DFT results

NTi, +1% uniaxial strain along [110], other dimensions held | PET-OMAD-S (machine-learned potential) | softest optical mode frequency at q = 0 (negative if unstable) 521.2 cm⁻¹
Ge5Si3 (P3m1), -2.4% uniaxial strain along [11-20] | GFN1-xTB (tight binding) | softest optical mode frequency at q = 0 (negative if unstable) 46.47 cm⁻¹
PbCd2SSe2 (P-3m1), +3.6% biaxial strain in the (0001) plane | AM05 | softest optical mode frequency at q = 0 (negative if unstable) -45.21 cm⁻¹
hcp Fe, +2.25% biaxial strain in the (10-10) plane, other dimensions held | EAM (force field) | softest optical mode frequency at q = 0 (negative if unstable) 72.28 cm⁻¹
Ca2HN (No. 164), +4.5% shear strain between [11-20] and [1-100] | DFT (LDA) | softest optical mode frequency at q = 0 (negative if unstable) 187.1 cm⁻¹
cubic BaO3Zr (No. 221), at 1.5 GPa | DFT-PBE | softest optical mode frequency at q = 0 (negative if unstable) 89.46 cm⁻¹ | average high-frequency dielectric constant 4.867 | zero-frequency electronic refractive index (directional average) 2.206 | n_e − n_o 0.000 [observed: BaO3Zr (Pm-3m) at ambient pressure: electronic permittivity = 4]
PtS2 (No. 164), -0.8% uniaxial strain along [1-100] | PET-MAD-S 1.6+D3(BJ) (machine-learned potential) (remark: doubtful: it relaxed to a cell whose proportions differ from the given one's by over 8%) | softest optical mode frequency at q = 0 (negative if unstable) 303.5 cm⁻¹
MgO2Zn (No. 156), -3% biaxial strain in the (10-10) plane | DFT-PBEsol | softest optical mode frequency at q = 0 (negative if unstable) 80.18 cm⁻¹ | average high-frequency dielectric constant 4.081 | zero-frequency electronic refractive index (directional average) 2.020
InP, +2.4% uniaxial strain along [001] | GFN1-xTB (tight binding) | softest optical mode frequency at q = 0 (negative if unstable) 328.5 cm⁻¹
Al7Ni (No. 139), +3.6% biaxial strain in the (001) plane, other dimensions held | MEAM (force field) | softest optical mode frequency at q = 0 (negative if unstable) 111.2 cm⁻¹
GaScN2 (P4/mmm) | DFT-PBEsol | softest optical mode frequency at q = 0 (negative if unstable) 102.7 cm⁻¹
N3O4Sc3Ta2 (No. 119) | MACE-MPA-0 (machine-learned potential) | softest optical mode frequency at q = 0 (negative if unstable) -242.0 cm⁻¹
CaCrMoO6 (P312) | MACE-MPA-0 (machine-learned potential) | softest optical mode frequency at q = 0 (negative if unstable) -105.0 cm⁻¹
Al2AsSb (No. 115), +2% uniaxial strain along [110], other dimensions held | DFT-PBE | softest optical mode frequency at q = 0 (negative if unstable) 82.38 cm⁻¹
Ge6Mn3Nb3Y (No. 183) | MACE-MPA-0 (machine-learned potential) | softest optical mode frequency at q = 0 (negative if unstable) 55.10 cm⁻¹
LaO6Pb2Ta (No. 38) | DFT-PBE | softest optical mode frequency at q = 0 (negative if unstable) 32.54 cm⁻¹